Computed values

We ran r²SCAN on BaOHBr in Pnma, no. 62 and found that its isochoric specific heat at 298 K is 0.348 J/(g K).

When TaB in Cmcm is calculated with r²SCAN, the phonon energy below which half of the resistivity at 77 K lies is 21 meV.

We ran r²SCAN+U on Cr2Sr3Ge3O12 garnet (at 600 K) and found that its frequency below which heat is carried in 100 nm grains (50%) is 71 cm-1 and its frequency below which heat is carried in 100 nm grains (90%) is 190 cm-1.

When AlGaCu2O4 in P-3m1, no. 164 is calculated with r²SCAN, the highest polar longitudinal frequency is 849 cm-1.

When Zn5Ba in Cmcm, no. 63 is calculated with r²SCAN, the phonon-limited resistivity at 300 K is 33.0 μΩ cm.

We ran r²SCAN+SOC on n-type carriers in WErC2 in Pnma, no. 62 (remark: The undoped crystal's own electrons and holes change the coefficient by 10 μV/K or more up to 10²¹ per cm³ at 300 K, up to 10²¹ at 600 K and up to 10²¹ at 900 K, and the second set's often at heavier doping and lower temperature too. Those values hang on the overlap, and on giving electrons and holes the same relaxation time. r2SCAN can close a real gap) and found that its highest power factor over relaxation time (300 K) is 0.094 ×10¹⁰ W/(m K² s), its highest power factor over relaxation time (600 K) is 0.17 ×10¹⁰ W/(m K² s) and its highest power factor over relaxation time (900 K) is 0.54 ×10¹⁰ W/(m K² s).

We ran r²SCAN on TaCa2Na3O6 in Fddd, no. 70 and found that its rms displacement at 298 K (Na, a) is 0.097 Å, its rms displacement at 298 K (Na, b) is 0.122 Å, its rms displacement at 298 K (Na, c) is 0.100 Å, its rms displacement at 298 K (Ca, a) is 0.077 Å, its rms displacement at 298 K (Ca, b) is 0.073 Å and its rms displacement at 298 K (Ca, c) is 0.069 Å.

We ran HSE06+SOC on hole carriers in CaCN2 in R-3m, no. 166 and found that its Seebeck coefficient at 900 K (doping 1e+18 per cm³) is 726 μV/K, its Seebeck coefficient at 900 K (doping 1e+19 per cm³) is 528 μV/K, its Seebeck coefficient at 900 K (doping 1e+20 per cm³) is 332 μV/K and its Seebeck coefficient at 900 K (doping 1e+21 per cm³) is 155 μV/K.